Computed values

PBE gives tetragonal CsIrGe [P4/nmm] a net magnetic moment μ of 0.00 μ_B/atom.
r²SCAN gives tetragonal Ca4CdO5 [I4/m] a formation enthalpy of -2.84 eV/atom.
PBEsol gives Ga2In2As3Sb at a strain of −2% a formation energy with respect to the binary compounds of 48.9 meV atom⁻¹.
r2SCAN+rVV10 predicts that orthorhombic PbLaCuS3 [Pnma] has an effective mass of electrons of 0.42 m0.